AgAu2Bi2In in No. 115 | PET-OMat-S (machine-learned potential) | ΔEf 0.0 eV per atom
platinum(IV) selenide (PtSe2) in No. 166 | HSE06 | calculated bandgap energy 0.8 eV; vs experiment: PtSe2 (1T, P-3m1): band gap 0.62 eV (film, bilayer, scanning tunneling spectroscopy)
Co2FeIr4Mn in No. 47, superlattice with a 2 + 2 repeat | PBEsol (remark: not the ground state; doubtful) | density 16.72 g/cm³ | average distance from each atom to its closest neighbor 2.578 angstrom | lattice parameter along the a axis 3.567 angstrom | b lattice parameter 3.727 angstrom | cell length c 14.91 angstrom | mean separation ⟨d⟩ between manganese and its 12 closest neighbors 2.599 angstrom
LiNaNbSe6Ta in No. 8, superlattice with a 1 + 1 repeat | AM05 | directional harmonic mean hole mass ⟨1/mh*⟩⁻¹ 0.789 m₀
Ti2TaMoGeSi in P4mm, 1 + 1 superlattice | r2SCAN+rVV10 (remark: doubtful: it includes the strain energy of another functional's geometry) | ΔEf -0.4 eV per atom
CoLaSr in No. 63 | HSE06 | DOS within ~0.4 eV of EF 0.742 states/eV per atom
As2In2SSeZn2 in No. 6, superlattice with a 1 + 1 repeat | SevenNet-0 (machine-learned potential) | K0 45 GPa
NbWS4 in R-3m, 1 + 1 superlattice | r2SCAN+D3(BJ) | DOS within ~0.4 eV of EF 0.429 states/eV per atom